According to PBEsol on HSE06 geometries, an In-on-P antisite in zincblende indium(III) phosphide (No. 216) (charge 0, spin 1, about C3v symmetry, nucleus: P with 4 In at 2.56 to 2.57 Å, 4.19 Å from the atom with the most spin, mean of 6 alike) (remark: the isotropic part lacks core polarization; in a test radical the isotropic part was over 25% off the all-electron value) has a ³¹P isotropic hyperfine interaction a<sub>iso</sub> of 37.1 MHz and a ³¹P dipolar HFC A<sub>dip</sub> (A∥ = A<sub>iso</sub> + 2A_dip) of 11.9 MHz.
According to HSE06 hybrid DFT, a Cu-for-Ga substitution in 3C-gallium(III) phosphide (charge 0, spin 1, about C3v symmetry, nucleus: P with 1 Cu at 2.27 Å and 3 Ga at 2.34 Å, 2.27 Å from the atom with the most spin) (remark: sensitive to the k-mesh; rough, as it's sensitive to the k-mesh; the isotropic part lacks core polarization) has a ³¹P isotropic hyperfine interaction a<sub>iso</sub> of -9.08 MHz and a ³¹P dipolar HFC A<sub>dip</sub> (A∥ = A<sub>iso</sub> + 2A_dip) of -4.93 MHz.